formula & system & functional & mean Born charge of germanium [e] & mean Born charge of zirconium [e] & mean Born charge of cerium [e] & mean Born charge of oxygen [e] \\
\hline
polar Pca2₁ ZrO$_2$ with cation-site fractions of 6.25% Ge and 6.25% Ce & fully relaxed, single Zr$_{28}$Ge$_2$Ce$_2$O$_{64}$ SQS & r²SCAN+rVV10 & 4.40 & 5.39 & 5.59 & -2.67 \\